DFT results

Si₃GeSn₂ [I4̄m2, #119], at p = 3 GPa
functional: PBE
remark: without LO-TO splitting
top zone-centre optical mode: 373 cm^-1